DFT results

At the r2SCAN+rVV10 level, a shorted capacitor of polar (Pca21) Hf0.5Zr0.5O2 (001) between Ti-ended TiN(111) electrodes (8 cation planes thick, ordered alloy, rock-salt TiN strained to fit the film, abrupt single-domain model, polarization counted from cubic fluorite, with 1/2 O added for each outermost cation at its top interface, polarized away from the top interface) (remark: not checked against measurements; the film became distorted at an interface) shows a Pz(mid-film structure) − Pz(cubic fluorite) at zero field of 51.5 μC/cm², an electric displacement at the centre of the film of 51.2 μC/cm², an out-of-plane strain at the film centre with respect to bulk constrained to the same in-plane lattice of 0.1 % and a mean out-of-plane polar cation–anion off-centring in the bulk material of 0.29 Å.

According to r2SCAN+rVV10, a ZrO2(001) thin-film capacitor (polar Pca21 phase, NiO2-terminated LaNiO3(001) electrodes, short-circuited) (8 cation planes thick, cubic perovskite LaNiO3 strained to fit the film, abrupt single-domain model, polarization counted from cubic fluorite) (remark: not checked against measurements; the electrode is strained by up to 5.7%; an electrode reconstructed; carriers spilled into the film in r2SCAN+rVV10, so barriers and fields reflect a pinned band edge, not the interface) has a Pz(mid-film structure) − Pz(cubic fluorite) at zero field of 51.3 μC/cm² and an electric displacement at the centre of the film of 50.2 μC/cm².